* CaPd₂GeSi in I4mm, No. 107: MACE-MPA-0 (machine-learned potential) enthalpy of formation -0.76 eV atom⁻¹
* YGaSiGe in P4/mmm, 1 + 1 superlattice: SevenNet-0 (machine-learned potential) polycrystalline shear modulus in the Voigt-Reuss-Hill approximation 14.14 GPa, aggregate Young's modulus Y (VRH) 39.28 GPa, stiffness matrix element C11 64.75 GPa, stiffness matrix element C12 51.78 GPa, stiffness matrix element C13 56.36 GPa, stiffness matrix element C33 77.65 GPa
* ordered TaMo₁.₅W₁.₅ in Pmmm, No. 47, superlattice, 1/1 stacking: DFT-r2SCAN DOS near EF (about ±0.4 eV) 0.412 states/eV per atom
* Heusler FeCo2Ge in Fm-3m: DFT-r2SCAN bulk modulus B0 211 GPa
* La2PdPtGa2N2 in P-4m2, 1 + 1 superlattice: PET-OMat-S (machine-learned potential) Debye temperature from elastic constants 295.1 K
* CoPt₂NiAl₄ in Pmmm, No. 47: DFT-PBEsol bulk modulus B0 188 GPa
* Ta₂MoFe in P4/mmm, No. 123: MACE-MPA-0 (machine-learned potential) enthalpy of formation -0.17 eV atom⁻¹
* Ru: DFT-HSE06 DOS near EF (about ±0.4 eV) 0.647 states/eV per atom